formula; system; theory; remark; result
wurtzite-type AlN with gallium substituted on 12.5% and yttrium on 12.5% of the cation sites; stress-free, single Al36Ga6Y6N48 special quasirandom structure, collective polarization reversal through the hexagonal-BN-like intermediate; r2SCAN; not checked against measurements; "transition-state energy for polarization switching, relative to the initial polar state 253.1 meV per formula unit; relative energy of the reversed state (initial state = 0, dopants not redistributed) -1.9 meV per formula unit"
polar orthorhombic (Pca21) HfO2 with La on 6.25% of the cation sites and H on 3.12% of the anion sites; stress-free, one quasi-random Hf30La2O62H2 cell, uniform polarization reversal with oxygen crossing the cation planes, through Pbcm; r2SCAN+rVV10; not checked against measurements; "transition-state energy for polarization switching, relative to the initial polar state 156.3 meV per formula unit; relative energy of the reversed state (initial state = 0, dopants not redistributed) -0.1 meV per formula unit; spontaneous polarisation along c, taken as half the switched charge 66.4 μC/cm²"
Pca2_1 Hf0.5Zr0.5O2:(Al,Gd) with 3.12% Al and 3.12% Gd on the cation sublattice and 1.56% charge-compensating V_O on the O sublattice; stress-free cell, one SQS of composition Hf15Zr15AlGdO63, uniform +P to -P reversal, polar ↔ spacer layers; r2SCAN; "not checked against measurements; another path to the same state is lower"; transition-state energy for polarization switching, relative to the initial polar state 64.7 meV per formula unit
hafnium-doped wurtzite Al0.75Sc0.25N (6.25% of the cation sites) with 2.08% compensating cation vacancies; film orientation (0001), +2% biaxial strain, single quasi-random Al32Sc12Hf3N48 supercell, lowest unconstrained path located for switching 48 formula units; HSE06 on r2SCAN+rVV10 geometries; not checked against measurements; transition-state energy for polarization switching, relative to the initial polar state 36.1 meV per formula unit
polar orthorhombic Hf0.5Zr0.5O2 (space group Pca2_1) with 6.25% of the cations replaced by Y and 6.25% by Ta; (001)-oriented film at 0% epitaxial strain, biaxial, one Hf14Zr14Y2Ta2O64 special quasirandom structure, uniform switching through the Pbcm phase, oxygen ions passing through the cation planes; r2SCAN+rVV10; not checked against measurements; "transition-state energy for polarization switching, relative to the initial polar state 146.9 meV per formula unit; relative energy of the reversed state (initial state = 0, dopants not redistributed) 0.1 meV per formula unit; spontaneous polarisation along c, taken as half the switched charge 67.6 μC/cm²"
polar orthorhombic (Pca21) ZrO2 with Gd on 12.5% of the cation sites and F on 6.25% of the anion sites; stress-free, one quasi-random Zr28Gd4O60F4 cell, lowest unconstrained path found for polarization reversal in 32 formula units; HSE06 on r2SCAN+rVV10 geometries; not checked against measurements; transition-state energy for polarization switching, relative to the initial polar state 39.9 meV per formula unit
polar orthorhombic HfO2 (space group Pca2_1) with 3.12% of the cations replaced by Sr and 6.25% by Nb; zero stress, one Hf29Nb2SrO64 SQS supercell, coherent switching path through the t-phase; r2SCAN; not checked against measurements; "transition-state energy for polarization switching, relative to the initial polar state 63.9 meV per formula unit; relative energy of the reversed state (initial state = 0, dopants not redistributed) -6.3 meV per formula unit; spontaneous polarisation along c, taken as half the switched charge 51.7 μC/cm²"
wurtzite GaN with Mg on 16.7% of the cation sites and Zr on 16.7% of the cation sites; (0001) film at -2% biaxial strain, one quasi-random Ga32Mg8Zr8N48 cell, lowest unconstrained path found for polarization reversal in 48 formula units; PBEsol; not checked against measurements; transition-state energy for polarization switching, relative to the initial polar state 85.7 meV per formula unit
wurtzite Al0.75Sc0.25N with Zr on 6.25% of the cation sites and compensating vacancies on 2.08% of the cation sites; (0001) film at -3% biaxial strain, one quasi-random Al32Sc12Zr3N48 cell, lowest unconstrained path found for polarization reversal in 48 formula units; HSE06 on r2SCAN+rVV10 geometries; not checked against measurements; transition-state energy for polarization switching, relative to the initial polar state 70.5 meV per formula unit
polar orthorhombic (Pca21) HfO2 with Gd on 6.25% of the cation sites and compensating vacancies on 1.56% of the O sites; (001) film at -2% biaxial strain, one quasi-random Hf30Gd2O63 cell, uniform polarization reversal with the polar and spacer layers swapping roles; LDA; not checked against measurements; "transition-state energy for polarization switching, relative to the initial polar state 60.5 meV per formula unit; relative energy of the reversed state (initial state = 0, dopants not redistributed) 26.2 meV per formula unit; spontaneous polarisation along c, taken as half the switched charge 56.0 μC/cm²"
polar orthorhombic (Pca21) Hf0.5Zr0.5O2 with Sr on 3.12% of the cation sites and compensating vacancies on 1.56% of the O sites; (001) film at +2% biaxial strain, one quasi-random Zr16Hf15SrO63 cell, uniform polarization reversal through the tetragonal structure; LDA; "not checked against measurements; the tetragonal structure is no minimum here, so the path may pass by others"; "transition-state energy for polarization switching, relative to the initial polar state 53.0 meV per formula unit; relative energy of the reversed state (initial state = 0, dopants not redistributed) 21.2 meV per formula unit; spontaneous polarisation along c, taken as half the switched charge 45.7 μC/cm²"
vacancy-compensated Y-doped Pca2₁ HfO2, Y on 12.5% of cation sites and vacancies on 3.12% of O sites; (111) layer under equibiaxial strain of +2%, one Hf28Y4O62 special quasi-random cell, domain-wall-free switching with interchange of spacer and polar sublayers; r2SCAN+rVV10; not checked against measurements; "transition-state energy for polarization switching, relative to the initial polar state 33.5 meV per formula unit; relative energy of the reversed state (initial state = 0, dopants not redistributed) 31.9 meV per formula unit; spontaneous polarisation along c, taken as half the switched charge 37.1 μC/cm²; projection of the spontaneous electric polarisation onto the film normal 21.0 μC/cm²"
wurtzite GaN with In on 8.33% of the cation sites; (0001) film at -1% biaxial strain, one quasi-random Ga44In4N48 cell, uniform polarization reversal through the layered hexagonal structure; HSE06 on r2SCAN+rVV10 geometries; not checked against measurements; transition-state energy for polarization switching, relative to the initial polar state 613.9 meV per formula unit
vacancy-compensated Lu-doped Pca2₁ HfO2, Lu on 6.25% of cation sites and vacancies on 1.56% of O sites; (111) layer under equibiaxial strain of 0%, one Hf30Lu2O63 special quasi-random cell, domain-wall-free switching with interchange of spacer and polar sublayers; r2SCAN; not checked against measurements; "transition-state energy for polarization switching, relative to the initial polar state 66.8 meV per formula unit; relative energy of the reversed state (initial state = 0, dopants not redistributed) 13.0 meV per formula unit; spontaneous polarisation along c, taken as half the switched charge 48.0 μC/cm²"
ZrO2 (Pca2₁); (011) film at +1% in-plane biaxial strain, single-domain switching, cross-plane oxygen motion through Pbcm; r2SCAN+rVV10; not checked against measurements; "transition-state energy for polarization switching, relative to the initial polar state 132.6 meV per formula unit; spontaneous polarisation along c, taken as half the switched charge 67.9 μC/cm²; projection of the spontaneous electric polarisation onto the film normal 47.4 μC/cm²"
wurtzite GaN with Li on 4.17% of the cation sites and Nb on 4.17% of the cation sites; stress-free, one quasi-random Ga44Li2Nb2N48 cell, uniform polarization reversal through the layered hexagonal structure; r2SCAN; not checked against measurements; "transition-state energy for polarization switching, relative to the initial polar state 389.4 meV per formula unit; relative energy of the reversed state (initial state = 0, dopants not redistributed) 2.8 meV per formula unit; spontaneous polarisation along c, taken as half the switched charge 131.6 μC/cm²"